Computed values

W$_2$SSe$_3$, 2D form, -0.5% in-plane biaxial strain / DFT-PBEsol / elastic strain energy: 0.840 meV/atom / average in-plane stress (tensile positive): -0.812 N/m
ZrHfSi$_2$Se$_8$ (C222, No. 21) / DFT-r2SCAN / average electron effective mass: 0.51 m_0
delta-WN (P$\bar{6}$m2, No. 187), +3.6% [11$\bar{2}$0]/[0001] shear strain / TPSS / computed band gap: 0.0 eV
Li$_2$ReCl$_6$ (R$\bar{3}$, No. 148) / r2SCAN+rVV10 (remark: not the ground state; doubtful) / average electron effective mass: 2.32 m_0
CuO4I (I-42m), on the lattice of AgO4I / r2SCAN+rVV10 (remark: doubtful) / near-Fermi-level density of states (DOS, window half-width ≈ 0.2 eV): 0.193 states/eV per atom
Ga$_2$YLaO$_6$ (P4/mmm, No. 123) / rSCAN / reciprocal of the direction-averaged inverse hole effective mass: 0.884 m_0
schafarzikite-type NiSb$_2$O$_4$ / DFT-PBE (remark: not the ground state) / formation energy from the elements: -1.1 eV per atom
TiMo (Cmmm), -1% biaxial strain in the (001) plane / DFT-PBE / near-Fermi-level density of states (DOS, window half-width ≈ 0.2 eV): 1.266 states/eV per atom / mean Fermi speed: 4.283 10⁵ m/s / elastic strain energy: 3.062 meV/atom / average of the two in-plane principal stresses (tension taken as positive): -2.441 GPa